MnIrO4 (I41md), transition: Néel / HSE06 fit to orders, Monte Carlo / Néel point from a fit to magnetic orders with the HSE06 hybrid functional: 175 K
vanadium monoxide (Pmmn, No. 59), transition: Néel / HSE06 fit to orders, Monte Carlo (remark: from a model that lacks a coupling along its rows) / Néel point from a fit to magnetic orders with the HSE06 hybrid functional: 783 K
K2CoPt2S4 (potassium cobalt platinum sulfide) (C2/m, No. 12), transition: Néel / HSE06 fit to orders, Monte Carlo / Néel point from a fit to magnetic orders with the HSE06 hybrid functional: 19 K
triclinic copper metavanadate, transition: Néel / HSE06 fit to orders, Monte Carlo (remark: from a model that lacks a coupling along its rows) / Néel point from a fit to magnetic orders with the HSE06 hybrid functional: 8 K [experiment: Néel temperature 22.4 K (α)]
Ba2CuTeO6 (I4/mmm, No. 139), transition: Néel / HSE06 fit to orders, Monte Carlo / Néel point from a fit to magnetic orders with the HSE06 hybrid functional: 34 K